Computed values

BiGeO6V [P312]; r2SCAN+rVV10; volume per atom: 11.8 Å^3/atom
C6ILi2 [R3m]; the learned potential PET-MAD, at its own relaxed structure and not DFT's; volume from machine-learning force field relaxation without DFT refinement: 13.20 Å^3/atom; formation energy ΔE_f predicted by a machine-learned interatomic potential (MLIP) for its own relaxed structure: -0.335 eV/atom; E_hull (ML potential only, no DFT relaxation): 5 meV per atom
CaY2O3Te [P42/mnm]; r2SCAN; theoretical VBM–CBM gap: 2.43 eV
As2CaMg2 [P-3m1]; HSE06; net magnetization: 0.00 μB/atom
perovskite MoNaO3; r2SCAN; rms electron velocity at the Fermi level: 7.60 10⁵ m/s
RbMg2BiTe [I4mm]; r2SCAN+rVV10; volume per atom: 33.8 Å^3/atom
CsPdPtSe3 [C2/m], gap: own, wavelength: 589, thickness: 500; r2SCAN+rVV10; birefringence at 589 nm: 0.388
LiPtSb [F-43m], wavelength: 633, thickness: 10; PBEsol; chroma C*: 36; solar absorptance of a flat surface: 26 %; visible light transmission (VLT) at 10 nm film thickness: 63 %; photon-energy span of the hyperbolic band: 0.00 eV; difference in %R between polarizations (λ = 633 nm): 0 points; ⟨σ_abs⟩/V over the 400–700 nm band for a small sphere in H₂O: 43.8 μm² per μm³
AsO3Sb [P21/c]; HSE06; theoretical VBM–CBM gap: 4.33 eV
Na4Cr2O8·3H2O [Fdd2]; r2SCAN; net magnetization: 0.00 μB/atom
AsBa6BiN2 [P-6m2], element: Ba; PET-OMAD, harmonic (on a structure that the potential relaxed and DFT didn't); lowest zone-center optical phonon frequency (MLIP, imaginary shown as negative): -29 cm^-1; highest Γ-point phonon frequency without LO-TO splitting (machine-learning potential): 450 cm^-1; phonon ω_min over cell-doubling q (ML potential, < 0 if imaginary): -28 cm^-1; MLIP minimum phonon frequency ω_min (negative if imaginary, otherwise 0): -29 cm^-1; MLIP maximum phonon frequency: 450 cm^-1
LaO2TeY [P4/nmm]; HSE06; theoretical minimum direct band gap: 2.88 eV